Formula, System, Functional, Remark, Result
formation of SiF2(SiH3)(OP(O)(OH)2) and SiH4 from SiF2(SiH3)2 and H3PO4 in water, "undissociated solutes at 1 mol L⁻¹ in pure water, no explicit solvent molecules", ωB97M-V/C-PCM//B3LYP-D4, checked against only a few measurements, ΔG at 25 °C -120.0 kJ/mol
reaction of CH3C(O)OOH with SiH2(OH)(SnH3) in water to give CH3COOH and SiH2(OH)(OSnH3), "undissociated solutes at 1 mol L⁻¹ in pure water, no explicit solvent molecules", ωB97M-V/SMD//B3LYP-D4, checked against only a few measurements, ΔG at 25 °C -461.5 kJ/mol; ΔE_elec of reaction -468.3 kJ/mol